Computed values

Within rev-vdW-DF2, Sn4STe7 [P3m1] is found to have an electronic density of states near the Fermi level (within about 0.4 eV) of 0.583 states/eV per atom.